DFT-r2SCAN gives triclinic Li11Nb12O36 (001) (space group #1) (remark: perhaps lowered by a distortion) a surface energy σ of 1.04 J/m^2.
DFT-r2SCAN predicts that the (112) surface of TaCoSi (space group Pnma) (no spin) has a surface energy σ of 2.78 J/m^2.
DFT-r2SCAN gives tetragonal Lu2Pd2Sn (211) (space group #127) a surface energy σ of 1.21 J/m^2.
r2SCAN+rVV10 gives monoclinic Cu2HgGeTe2S2 (11-1) (space group #5) a surface energy σ of 0.53 J/m^2.
r2SCAN+rVV10 gives hexagonal Sc3Si5 (21-31) (space group #189) a surface energy σ of 1.35 J/m^2.
DFT-r2SCAN gives tetragonal SmNi2P2 (103) (space group #139) (NSP calculation) a surface energy σ of 1.05 J/m^2.
DFT-r2SCAN gives orthorhombic Hf5C4N (010) (space group #71) a surface energy σ of 1.80 J/m^2.
DFT-r2SCAN gives thiospinel MnSc2S4 (100) a surface energy σ of 0.66 J/m^2.
DFT-PBEsol predicts that double perovskite Ba2MgWO6 (111) (space group #225) has a surface energy σ of 1.21 J/m^2.
r2SCAN+rVV10 gives the (0001) surface of Zn3WO6 (space group R3) a surface energy σ of 0.95 J/m^2.
DFT-r2SCAN predicts that monoclinic BaSe2S (011) (space group #4) has a surface energy σ of 0.36 J/m^2.
DFT-r2SCAN predicts that cubic Nb3Sb2Te5 (211) (space group #217) (remark: may be polar) has a surface energy σ of 0.87 J/m^2.